First-principles data

monoclinic Mo2SSeTe2 (#6), neutral S-on-Mo antisite defect (S(Mo)) (next to 1 S, 1 Se and 4 Te), supercell size: 36 atoms, reference: pure elements
functional: rVV10
defect formation energy: 3.73 eV

IrNi$_7$ (Fm-3m, no. 225), Co$_{\mathrm{Ni}}$ (next to 2 Ir and 10 Ni), 1 in 28
functional: GGA-PBEsol
unit-cell edge length a: 7.051 Å
average distance from the impurity site to the 12 nearest atoms: 2.486 Å
relative variation of the volume per atom: 0.016 %

V$_2$Pd (P4/nmm, no. 129), (100) surface plane, 5.9 Å film
functional: r2SCAN+D3(BJ)
remark: doubtful
vacuum work function: 3.92 eV

Ti$_3$AlCN MAX phase (P-3m1, no. 164), neutral V$_{\mathrm{N}}$, 48-atom cell
functional: GGA-PBEsol
near-Fermi-level density of states (DOS, window half-width ≈ 0.4 eV): 0.427 states/eV per atom

Ca$_3$Ir$_2$Ga (R-3c, no. 167), Si$_{\mathrm{Ga}}$, 1 in 4
functional: rev-vdW-DF2
remark: doubtful: it includes the strain energy of another functional's geometry
substitutional energy: -0.51 eV

BaZrGeO5 (C2/c), Sb substituting for Ge, 1 in 4
functional: r2SCAN meta-GGA
net spin magnetic moment per cell: 1 μB
largest local magnetic moment (spin contribution): 0.201 μB

La$_2$AgAu$_3$Sn$_4$ (P-4m2, no. 115), neutral V$_{\mathrm{Au}}$ (4-fold site), 30-atom cell, from the pure elements
functional: HSE06 hybrid DFT
remark: doubtful: it includes the strain energy of another functional's geometry
defect formation energy: 1.33 eV

PtS$_2$ (Fd-3m, no. 227)
functional: r2SCAN meta-GGA
unit-cell edge length a: 10.00 Å
density: 6.887 g/cm3
average nearest-neighbor distance: 2.391 Å
separation of the closest pair of atoms: 2.391 Å
expt.: PtS2 (P-3m1): density 7.85 g/cm³ (300 K)